DFT results

| Formula | Symmetry | Case | Theory | Remark | Result |
|---|---|---|---|---|---|
| NaH3N3C3O3Cl | R3m | -1.5% biaxial strain in the (0001) plane | r2SCAN+D4 | - | energy relative to the unstrained cell 1.261 meV/atom; mean in-plane stress, positive in tension -1.042 GPa |
| KBa2BiO5 | Immm | -2% biaxial strain in the (010) plane | r²SCAN | - | energy relative to the unstrained cell 8.300 meV/atom; mean in-plane stress, positive in tension -3.599 GPa |
| KSrRhH6 | F-43m | +3% biaxial strain in the (110) plane | r2SCAN+D3(BJ)-ATM | - | energy relative to the unstrained cell 4.957 meV/atom; mean in-plane stress, positive in tension 2.025 GPa |
| SnAlMn | Pnma | (001) plane strained biaxially by +0.8% | PET-OMat-S (machine-learned potential) | - | energy relative to the unstrained cell 0.568 meV/atom; mean in-plane stress, positive in tension 0.756 GPa |
| Mo₂WSe₂Te₄ | P3m1 | (0001) plane strained biaxially by +1% | rVV10 | - | energy relative to the unstrained cell 2.382 meV/atom; mean in-plane stress, positive in tension 1.474 GPa |
| ordered Hg₀.₂₅Zn₀.₅Cd₀.₂₅S₀.₂₅Se₀.₇₅ | Cm | (001) biaxial strain, ε_∥ = +1.5%, ε_⊥ = 0 | PET-OMat-S (machine-learned potential) | - | energy relative to the unstrained cell 4.007 meV/atom; mean in-plane stress, positive in tension 1.602 GPa |
| Mo₂WS₅Te | P3m1 | (0001) plane strained biaxially by -0.5% | GFN1-xTB (tight binding) | doubtful: it relaxed to a cell whose proportions differ from the given one's by over 8% | energy relative to the unstrained cell 0.594 meV/atom; mean in-plane stress, positive in tension -1.097 GPa |
| SnGeSiO6 | P312 | -4.5% biaxial strain in the (0001) plane, other dimensions held | r²SCAN | - | energy relative to the unstrained cell 87.92 meV/atom; mean in-plane stress, positive in tension -36.13 GPa |
| ordered TiPtNiIn₀.₅Al₀.₅ | P-4m2 | -1% strain applied along the [001] axis | SevenNet-0 (machine-learned potential) | - | energy relative to the unstrained cell 0.171 meV/atom; uniaxial stress, positive in tension -0.368 GPa |
| ordered Cd₀.₄Hg₀.₄Zn₀.₂S | I-4m2 | (001) plane strained biaxially by -1% | PET-OMat-S (machine-learned potential) | - | energy relative to the unstrained cell 0.789 meV/atom; mean in-plane stress, positive in tension -0.509 GPa |
| CuLuO₂ | R-3m | (10-10) plane strained biaxially by +1% | BLYP | - | energy relative to the unstrained cell 2.158 meV/atom; mean in-plane stress, positive in tension 2.357 GPa |
| NbBiBa₂O₆ | R-3 | (0001) plane strained biaxially by +1% | GGA-PBEsol | - | energy relative to the unstrained cell 2.215 meV/atom; mean in-plane stress, positive in tension 2.293 GPa |